DFT results

When La3Co3Bi (P6_3/m) is calculated with PBEsol+DMFT, the largest lasting moment of a d shell in the paramagnet is 0.610 μB, the largest instantaneous moment of a d shell is 1.549 μB and the mass enhancement of the quasiparticles is 1.847.
When substitutional nitrogen on the oxygen site in LaTiO3 (R-3c) (sublattice concentration 1/18) is calculated with HSE06, the density of states within about 0.4 eV of the Fermi level is 0.323 states/eV per atom.